| compound | system | theory | remark | result |
|---|---|---|---|---|
| amorphous-phase GeSe2 | reaction Ge-Se + H2O → Ge-OH + H-Se of one molecule with one Ge-Se bond, one typical bond, r = 2.36 Å, θ(Ge–Se–Ge) = 95°, nearest neighbors of attacked Ge: 4 Se, of leaving Se: 2 Ge | r2SCAN+rVV10 | this method missed its lab check on reaction energies; a learned potential made the glass; other bonds change too | reaction energy ΔE referenced to the isolated molecule and the bare glass, negative if favorable 0.33 eV |
| bare In0.5Ga0.5As(110) | Cl atom (bonded to Ga of the surface) of reacted SiCl4 (split into Cl3Si (on As) and Cl (on Ga)), coverage 0.69 per nm² | r2SCAN ΔSCF on r2SCAN+rVV10 geometries | not checked against measurements; the alloy is an ordered stand-in; other products may be lower | EB(Cl 2p3/2) − EB(Cl 2p3/2, Cl bonded to Si in SiCl4 gas) -3.94 eV; Cl 2p3/2 BE shift, initial-state part (reference: Cl bonded to Si in gas-phase SiCl4) -1.71 eV; final-state term of ΔBE(Cl 2p3/2) vs. gas-phase SiCl4 (reference Cl bonded to Si) -2.23 eV |